DFT results

Mg5Zn6 (Cmmm), (131) surface by r²SCAN -> surface energy 0.76 J m⁻²
spinel ZnAl2S4, (100) face by r²SCAN -> surface energy 0.65 J m⁻²
LiYSiO4 (P2_1/c), (12-1) face by r²SCAN -> surface energy 0.95 J m⁻²
A15 Zr3Au (Pm-3n), (110) face by r²SCAN -> surface energy 1.98 J m⁻²